First-principles data

1. ScZrSnC [P-3m1, no. 164], niobium atom occupying a scandium lattice site, site fraction 1/8: HSE06 substitution energy E$_{sub}$ 0.3 eV
2. CaYAuSeTe$_2$ [Cmcm, no. 63], mercury atom occupying a gold lattice site, site fraction 1/6: HSE06 (remark: doubtful: it includes the strain energy of another functional's geometry) substitution energy E$_{sub}$ 1.3 eV
3. Bi$_3$SbSe$_3$Te$_3$ [Cm, no. 8], hafnium atom occupying a bismuth lattice site (site 2 of 3), site fraction 1/9: HSE06+D3(BJ) substitution energy E$_{sub}$ -1.8 eV
4. Zr$_3$RuZn$_2$ [P-3m1, no. 164], gold atom occupying a zinc lattice site, site fraction 1/12: PET-OMat-S (machine-learned potential) substitution energy E$_{sub}$ -0.4 eV
5. Ti5Se4 [I4/m], Cr substituting for Ti (7-fold site), 1 in 15: HSE06 (remark: doubtful: it includes the strain energy of another functional's geometry) substitution energy E$_{sub}$ 2.4 eV
6. Ba2YTaO6 [I4/m], Hf substituting for Y, 1 in 4: HSE06 (remark: doubtful: it includes the strain energy of another functional's geometry) substitution energy E$_{sub}$ 1.4 eV
7. BaAu$_2$GaSi [Cmme, no. 67], nickel atom occupying a gold lattice site (4-fold site), site fraction 1/12: HSE06 substitution energy E$_{sub}$ 0.3 eV
8. Pd$_5$AgP [P4/mmm, no. 123], platinum atom occupying a silver lattice site, site fraction 1/4: PBEsol substitution energy E$_{sub}$ 0.0 eV
9. moncheite (PtTe$_2$), gallium atom occupying a platinum lattice site, site fraction 1/9: PET-MAD-S 1.6 (machine-learned potential) substitution energy E$_{sub}$ 0.8 eV
10. Sc$_2$IrO$_6$ [P4$_2$/mnm, no. 136], strontium atom occupying a scandium lattice site, site fraction 1/8: r²SCAN substitution energy E$_{sub}$ 4.4 eV
11. PtAg$_3$ [Pm-3m, no. 221], indium atom occupying a silver lattice site, site fraction 1/24: r2SCAN+SOC (remark: doubtful: it includes the strain energy of another functional's geometry) substitution energy E$_{sub}$ -1.2 eV
12. Ag$_6$GeSO$_8$ [I4$_1$/amd, no. 141], cadmium atom occupying a silver lattice site (4-fold site), site fraction 1/12: r2SCAN+rVV10 substitution energy E$_{sub}$ -1.2 eV